r2SCAN meta-GGA run on cubic Sc2O3 (Ia-3), (Al_Sc + Va_O) complex finished: relative energy of the most stable configuration found at 3.68 Å separation (q = +2, closest pair set to zero) = 0.90 eV, relative energy of the most stable configuration found at 3.9 Å separation (q = +2, closest pair set to zero) = 0.79 eV, relative energy of the most stable configuration found at 4.16 Å separation (q = +2, closest pair set to zero) = 0.80 eV, relative energy of the most stable configuration found at 4.17 Å separation (q = +2, closest pair set to zero) = 0.80 eV, relative energy of the most stable configuration found at 4.18 Å separation (q = +2, closest pair set to zero) = 0.88 eV, relative energy of the most stable configuration found at 4.2 Å separation (q = +2, closest pair set to zero) = 0.83 eV
r²SCAN with HSE06 band edges run on SnGeO4 (Cmmm), Ge_i center, growth conditions giving the lowest defect formation energy (remark: further charges may be stable) finished: energy of formation for net charge +4 with the electron chemical potential at the VBM = -5.46 eV, energy of formation for net charge +3 with the electron chemical potential at the VBM = -2.49 eV, energy of formation for net charge +2 with the electron chemical potential at the VBM = -0.95 eV, energy of formation for net charge +1 with the electron chemical potential at the VBM = 1.94 eV, energy of formation for net charge 0 with the electron chemical potential at the VBM = 4.89 eV
r²SCAN+U run on Ni5O8 (110) surface (C2/m), O-terminated, with O and Ni beneath finished: bulk CBM minus lowest unoccupied surface-state energy = 0.73 eV, mean tensile surface stress (τ_11 + τ_22)/2 = 1.1 N/m
r²SCAN with HSE06 band edges run on Hf7TiO16 (P1), Al_Ti center, growth conditions giving the lowest defect formation energy finished: energy of formation for net charge +2 with the electron chemical potential at the VBM = 0.99 eV, energy of formation for net charge 0 with the electron chemical potential at the VBM = 1.99 eV, energy of formation for net charge -1 with the electron chemical potential at the VBM = 3.02 eV
r2SCAN meta-GGA run on AgAuS4 (102) surface (P2/c), terminated by 2 S, with AgAu beneath finished: work function φ = 5.63 eV
r²SCAN+rVV10 with HSE06 band edges run on BaTeS3 (Pnma), Sb_Te center, growth conditions giving the lowest defect formation energy finished: formation energy with the Fermi level at midgap = 0.34 eV
r2SCAN meta-GGA run on BaMn3O6 (110) surface (C2/m), BaO-terminated, with 2 O beneath finished: surface energy σ = 0.76 J/m²
r²SCAN with HSE06 band edges run on CaCrO4 (I41/amd), Mn on Ca's site finished: (2+/+) double donor level above the valence band = 0.29 eV, (2+/+) double donor level below the conduction band = 3.41 eV, (+/0) donor level above the valence band = 1.84 eV, (+/0) donor level below the conduction band = 1.86 eV
r²SCAN with HSE06 band edges run on Ba4Sn3O10 (I4/mmm), K_Ba center, on the 4e position, fractional coordinates 0, 0, 0.3 (remark: further charges may be stable) finished: no-phonon line energy for electron trapping by the defect in charge state 0 = 2.42 eV, relaxation energy E_rel (electron capture, initial charge 0) = 0.85 eV, ⟨ħω⟩ (e⁻ capture, initial q = 0) = 47 meV, Huang–Rhys factor S (lower bound, electron capture, q = 0) = 18.1, classical barrier for nonradiative electron capture in the 0 charge state = 0.72 eV, peak emission energy E_em for electron capture at charge 0 (if radiative) = 1.57 eV
r²SCAN+rVV10 run on C10H8CoN2S2 (C2/c) finished: interlayer spacing in the crystal = 4.84 Å, shortest interlayer contact = 2.48 Å
r²SCAN with HSE06 band edges run on Mg2VN3 (Cmc2_1), Va_V center, growth conditions giving the lowest defect formation energy (remark: further charges may be stable) finished: energy of formation for net charge +3 with the electron chemical potential at the VBM = 3.29 eV, energy of formation for net charge +2 with the electron chemical potential at the VBM = 4.06 eV, energy of formation for net charge +1 with the electron chemical potential at the VBM = 4.49 eV, energy of formation for net charge 0 with the electron chemical potential at the VBM = 6.59 eV, energy of formation for net charge -1 with the electron chemical potential at the VBM = 9.39 eV, energy of formation for net charge -2 with the electron chemical potential at the VBM = 12.63 eV
r2SCAN meta-GGA run on Ag3Ga2AlSe6 (I-4), (103) surface, ending in 3 Ag over 3 Se, 3 Ag, 3 Se and 3 Ga, from the bulk band edges finished: conduction band minimum below the vacuum level = 4.41 eV